Computed values

| Formula | Case | Theory | Remark | Result |
|---|---|---|---|---|
| surface reaction CH2CHCH* → CHCHCH* + H* on the Si-terminated PtSi(011) surface (axes b < a < c) | - | harmonic transition-state theory on optB88-vdW//rev-vdW-DF2 | the same calculation in rev-vdW-DF2 missed its lab check on barriers; the barrier may be too low, as DFT didn't follow the whole path | log10 of the forward rate constant in s⁻¹ (200 °C) -2.5; log10 of the forward rate constant in s⁻¹ (300 °C) 0.2; log10 of the forward rate constant in s⁻¹ (400 °C) 2.1; log10 of the backward rate constant in s⁻¹ (300 °C, per site at unit coverages) 2.6 |
| the reaction Ta(HF)(NH)* → Ta(NH)* + HF* on N-terminated ε-TaN(10-11) | - | harmonic transition-state theory on RPBE//rev-vdW-DF2 | the barrier may be far too high, as the path may not begin at the reactant's lowest pose; only an estimate, as no saddle converged; a reactant or product has no intact minimum; further bonds break past the saddle | log10 of the forward rate constant in s⁻¹ (200 °C) 8.6; log10 of the forward rate constant in s⁻¹ (300 °C) 9.5; log10 of the forward rate constant in s⁻¹ (400 °C) 10.2 |
| SiH2Br* → SiH2* + Br* on the Si/Ti-terminated C54-TiSi2(131) surface (lattice parameters a < b < c) | - | harmonic transition-state theory on r2SCAN+rVV10//rev-vdW-DF2 | the same calculation in rev-vdW-DF2 missed its lab check on barriers | log10 of the forward rate constant in s⁻¹ (200 °C) 12.3; log10 of the forward rate constant in s⁻¹ (300 °C) 12.3; log10 of the forward rate constant in s⁻¹ (400 °C) 12.4; log10 of the backward rate constant in s⁻¹ (300 °C, per site at unit coverages) 3.0 |
| MoO2F2(a) → MoO2F(a) + F(a) on the Mo(321) facet | - | harmonic transition-state theory on r2SCAN+rVV10//rev-vdW-DF2 | the same calculation in rev-vdW-DF2 missed its lab check on barriers; it probably has a faster way to split | log10 of the forward rate constant in s⁻¹ (200 °C) 7.9; log10 of the forward rate constant in s⁻¹ (300 °C) 8.8; log10 of the forward rate constant in s⁻¹ (400 °C) 9.5; log10 of the backward rate constant in s⁻¹ (300 °C, per site at unit coverages) 2.6; log10 of the reaction probability per collision from the gas (300 °C) 0.0 |
| ligand dissociation step Ir(hfac)(CO)2(a) → Ir(CO)2(a) + hfac(a) at the (111) face of Ir | hfac: hexafluoroacetylacetonate | harmonic transition-state theory on rev-vdW-DF2 | this method missed its lab check on barriers; DFT didn't follow the whole path | log10 of the forward rate constant in s⁻¹ (200 °C) 4.2; log10 of the forward rate constant in s⁻¹ (300 °C) 5.8; log10 of the forward rate constant in s⁻¹ (400 °C) 6.9; log10 of the backward rate constant in s⁻¹ (300 °C, per site at unit coverages) 6.0; log10 of the reaction probability per collision from the gas (300 °C) 0.0 |
| CH3NH(a) → CH2NH(a) + H(a) on the Rh(111) facet | - | harmonic transition-state theory on r2SCAN+rVV10//rev-vdW-DF2 | the same calculation in rev-vdW-DF2 missed its lab check on barriers; the slab's lower magnetic state isn't used | log10 of the forward rate constant in s⁻¹ (200 °C) 8.1; log10 of the forward rate constant in s⁻¹ (300 °C) 8.9; log10 of the forward rate constant in s⁻¹ (400 °C) 9.5; log10 of the backward rate constant in s⁻¹ (300 °C, per site at unit coverages) 6.3 |
| CHCHO(a) → C2H2(a) + O(a) on the Ru(10-15) facet | - | harmonic transition-state theory on RPBE//rev-vdW-DF2 | - | log10 of the forward rate constant in s⁻¹ (200 °C) 6.6; log10 of the forward rate constant in s⁻¹ (300 °C) 7.7; log10 of the forward rate constant in s⁻¹ (400 °C) 8.5; log10 of the backward rate constant in s⁻¹ (300 °C, per site at unit coverages) -3.2 |
| reaction Mo((CH3)3CN)2(N(CH3)2)2(NH2)* → Mo((CH3)3CN)2(N(CH3)2)(NH2)* + N(CH3)2* on Mo/N-terminated β-Mo2N(001) | - | harmonic transition-state theory on r2SCAN+rVV10//rev-vdW-DF2 | the same calculation in rev-vdW-DF2 missed its lab check on barriers | log10 of the forward rate constant in s⁻¹ (200 °C) 11.1; log10 of the forward rate constant in s⁻¹ (300 °C) 11.4; log10 of the forward rate constant in s⁻¹ (400 °C) 11.7; log10 of the backward rate constant in s⁻¹ (300 °C, per site at unit coverages) -5.9 |
| reaction MoCp2* + H* → Mo(Cp)* + CpH* on Mo/Si-terminated tetragonal MoSi2(110) | - | harmonic transition-state theory on r2SCAN+rVV10//rev-vdW-DF2 | the same calculation in rev-vdW-DF2 missed its lab check on barriers; the saddle is only one stage's, and another may be higher; DFT didn't follow the whole path | log10 of the forward rate constant in s⁻¹ (200 °C, per site at unit coverages) -2.4; log10 of the forward rate constant in s⁻¹ (300 °C, per site at unit coverages) 0.3; log10 of the forward rate constant in s⁻¹ (400 °C, per site at unit coverages) 2.2; log10 of the backward rate constant in s⁻¹ (300 °C, per site at unit coverages) -1.4 |
| TaF3* → TaF2* + F* on the Si-terminated TaSi2(10-12) surface | - | harmonic transition-state theory on r2SCAN+rVV10//rev-vdW-DF2 | the same calculation in rev-vdW-DF2 missed its lab check on barriers | log10 of the forward rate constant in s⁻¹ (200 °C) 7.2; log10 of the forward rate constant in s⁻¹ (300 °C) 8.3; log10 of the forward rate constant in s⁻¹ (400 °C) 9.0; log10 of the backward rate constant in s⁻¹ (300 °C, per site at unit coverages) 6.5; log10 of the reaction probability per collision from the gas (300 °C) 0.0 |
| surface step cyclo[C(CH2CH3)(SiH)CHCHCHCH]* → cyclo[C(CH2CH3)(Si)CHCHCHCH]* + H* on the Ni-terminated δ-Ni2Si(100) surface, axes b < a < c | - | harmonic transition-state theory on rev-vdW-DF2 | this method missed its lab check on barriers | log10 of the forward rate constant in s⁻¹ (200 °C) 13.0; log10 of the forward rate constant in s⁻¹ (300 °C) 13.1; log10 of the forward rate constant in s⁻¹ (400 °C) 13.1; log10 of the backward rate constant in s⁻¹ (300 °C, per site at unit coverages) 11.3 |
| the reaction Al(CH3CH(CH2)CH3)3F* → Al(CH3CH(CH2)CH3)2F* + CH3CH(CH2)CH3* on Al/Ir-terminated IrAl(110) | - | harmonic transition-state theory on r2SCAN+rVV10//rev-vdW-DF2 | the same calculation in rev-vdW-DF2 missed its lab check on barriers; a bond is so stretched that an adsorbate may be little more than its pieces; the barrier may be far too high, as the path may not begin at the reactant's lowest pose; the path may not begin at the reactant's pose | log10 of the forward rate constant in s⁻¹ (200 °C) 4.9; log10 of the forward rate constant in s⁻¹ (300 °C) 6.4; log10 of the forward rate constant in s⁻¹ (400 °C) 7.4; log10 of the backward rate constant in s⁻¹ (300 °C, per site at unit coverages) -5.7 |
| elementary step TiHN* → TiH* + N* over the TiN(100) facet terminated by both nitrogen and titanium | - | harmonic transition-state theory on optB88-vdW//rev-vdW-DF2 | the same calculation in rev-vdW-DF2 missed its lab check on barriers; the saddle has no imaginary mode on a rigid slab | log10 of the forward rate constant in s⁻¹ (200 °C) -22.1; log10 of the forward rate constant in s⁻¹ (300 °C) -16.1; log10 of the forward rate constant in s⁻¹ (400 °C) -11.8; log10 of the backward rate constant in s⁻¹ (300 °C, per site at unit coverages) 11.3 |
| the reaction Al(CH3)F* → AlF* + CH3* on Al-terminated RuAl(100) | - | harmonic transition-state theory on r2SCAN+rVV10//rev-vdW-DF2 | the same calculation in rev-vdW-DF2 missed its lab check on barriers | log10 of the forward rate constant in s⁻¹ (200 °C) 2.2; log10 of the forward rate constant in s⁻¹ (300 °C) 4.0; log10 of the forward rate constant in s⁻¹ (400 °C) 5.3; log10 of the backward rate constant in s⁻¹ (300 °C, per site at unit coverages) 10.1 |
| AlH3Br(ads) + TiBr3(ads) → TiHBr3(ads) + AlH2Br(ads) on Al-terminated γ-TiAl(110) | - | harmonic transition-state theory on RPBE//rev-vdW-DF2 | a bond is so stretched that an adsorbate may be little more than its pieces; may include the slab's own magnetism; further bonds break past the saddle | log10 of the forward rate constant in s⁻¹ (200 °C, per site at unit coverages) 10.1; log10 of the forward rate constant in s⁻¹ (300 °C, per site at unit coverages) 10.6; log10 of the forward rate constant in s⁻¹ (400 °C, per site at unit coverages) 10.9 |
| reaction Ni(iPr-dad)* → Ni(CH3CH(CH3)NCHCHNC(CH3)CH3)* + H* on Ni/Si-terminated NiSi(111) | iPr-dad: 1,4-diisopropyl-1,4-diazabutadiene | harmonic transition-state theory on optB88-vdW//rev-vdW-DF2 | the same calculation in rev-vdW-DF2 missed its lab check on barriers; the barrier may be far too high, as the path may not begin at the reactant's lowest pose | log10 of the forward rate constant in s⁻¹ (200 °C) 4.3; log10 of the forward rate constant in s⁻¹ (300 °C) 5.8; log10 of the forward rate constant in s⁻¹ (400 °C) 6.8; log10 of the backward rate constant in s⁻¹ (300 °C, per site at unit coverages) 5.3 |
| W(C2H5)F4* dissociation into WF4* and C2H5* on W(110) | - | harmonic transition-state theory on RPBE//rev-vdW-DF2 | - | log10 of the forward rate constant in s⁻¹ (200 °C) 8.1; log10 of the forward rate constant in s⁻¹ (300 °C) 8.9; log10 of the forward rate constant in s⁻¹ (400 °C) 9.4; log10 of the backward rate constant in s⁻¹ (300 °C, per site at unit coverages) 2.5 |
| the reaction CH2CCH2* → CH2CCH* + H* on Al/Rh-terminated RhAl(110) | - | harmonic transition-state theory on optB88-vdW//rev-vdW-DF2 | the same calculation in rev-vdW-DF2 missed its lab check on barriers | log10 of the forward rate constant in s⁻¹ (200 °C) 4.8; log10 of the forward rate constant in s⁻¹ (300 °C) 6.4; log10 of the forward rate constant in s⁻¹ (400 °C) 7.4; log10 of the backward rate constant in s⁻¹ (300 °C, per site at unit coverages) 3.9; log10 of the reaction probability per collision from the gas (300 °C) 0.0 |
| the reaction Al(CH3CH(CH2)CH3)F2* → AlF2* + CH3CH(CH2)CH3* on Al/Co-terminated CoAl(110) | - | harmonic transition-state theory on r2SCAN+rVV10//rev-vdW-DF2 | the same calculation in rev-vdW-DF2 missed its lab check on barriers; an earlier saddle may be higher; no saddle was found on the path; the slab's lower magnetic state isn't used | log10 of the forward rate constant in s⁻¹ (200 °C) 13.0; log10 of the forward rate constant in s⁻¹ (300 °C) 13.1; log10 of the forward rate constant in s⁻¹ (400 °C) 13.1; log10 of the backward rate constant in s⁻¹ (300 °C, per site at unit coverages) 8.8; log10 of the reaction probability per collision from the gas (300 °C) 0.0 |
| the reaction AlCpI* → Al(Cp)* + I* on Al-terminated Al3Ta(110) | - | harmonic transition-state theory on r2SCAN+rVV10//rev-vdW-DF2 | the same calculation in rev-vdW-DF2 missed its lab check on barriers | log10 of the forward rate constant in s⁻¹ (200 °C) 10.0; log10 of the forward rate constant in s⁻¹ (300 °C) 10.5; log10 of the forward rate constant in s⁻¹ (400 °C) 10.8; log10 of the backward rate constant in s⁻¹ (300 °C, per site at unit coverages) 12.8 |
| the reaction CH3N(C)CH2CN(CH2)CH3* + O* → CH3N(C)CH2CN(CH)CH3* + OH* on Ni(111) | - | harmonic transition-state theory on rev-vdW-DF2 | this method missed its lab check on barriers | log10 of the forward rate constant in s⁻¹ (200 °C, per site at unit coverages) 1.5; log10 of the forward rate constant in s⁻¹ (300 °C, per site at unit coverages) 3.7; log10 of the forward rate constant in s⁻¹ (400 °C, per site at unit coverages) 5.2; log10 of the backward rate constant in s⁻¹ (300 °C, per site at unit coverages) 3.7 |
| reaction NO* → N* + O* on Si-terminated ZrSi2(021) (axes c < a < b) | - | harmonic transition-state theory on RPBE//rev-vdW-DF2 | the surface itself rearranges; no saddle was found on the path | log10 of the forward rate constant in s⁻¹ (200 °C) 10.4; log10 of the forward rate constant in s⁻¹ (300 °C) 11.0; log10 of the forward rate constant in s⁻¹ (400 °C) 11.3 |